Calculated properties

r²SCAN predicts that Ga on Si's site next to interstitial F in 4H-SiC (P63mc) (4H polytype, charge 0, on the Si site with 4 C at 1.89 to 1.90 Å) (remark: such values missed their lab check) has a ΔEB(C 1s) relative to the perfect crystal (initial state, mean of 2 atoms 2.1 Å from the defect centre) of -0.54 eV, a C 1s binding energy shift relative to defect-free bulk in the initial-state approximation (single atom 2.2 Å from the defect centre) of 1.77 eV, a C 1s binding energy shift relative to defect-free bulk in the initial-state approximation (single atom 2.4 Å from the defect centre) of -0.25 eV, a ΔEB(Si 2p) relative to the perfect crystal (initial state, mean of 2 atoms 2.8 Å from the defect centre) of -0.08 eV, a ΔEB(Si 2p) relative to the perfect crystal (initial state, mean of 2 atoms 3.1 Å from the defect centre) of 0.03 eV and a Si 2p binding energy shift relative to defect-free bulk in the initial-state approximation (single atom 3.2 Å from the defect centre) of 0.08 eV.